When a nanosheet of ordered In0.5Ga0.5S [P63mc] (1L) is calculated with rVV10, the calculated minimum direct band gap is 1.747 eV.